formula; symmetry; measured; functional; refractive index at long wavelengths; electronic permittivity; refractive index at 589 nm; birefringence at long wavelengths; birefringence at 589 nm; onset of direct absorption at 1 per μm [eV]
BeTe; R-3m; "BeTe (F-43m): refractive index 2.65 (at 589 nm); BeTe (zinc blende, F-43m): electronic permittivity 7 (298 K, infrared reflection)"; r2SCAN shifted to the HSE06 gap+SOC; 2.47; 6.12; 2.61; 0.067; 0.084; 3.71
CaAgZn₂F₈; I-4m2; -; r2SCAN shifted to the HSE06 gap; 1.63; 2.66; 1.75; 0.159; 0.255; 2.63
Y₂S₃; C2/m; Y2S3 (P21/m): refractive index 2.61 (at 589 nm); r2SCAN+rVV10 shifted to the HSE06 gap; 2.35; 5.51; 2.49; 0.040; 0.042; 3.31
SrGaGeH; P3m1; -; r2SCAN shifted to the HSE06 gap; 3.50; 12.3; 4.29; 0.569; 0.697; 1.37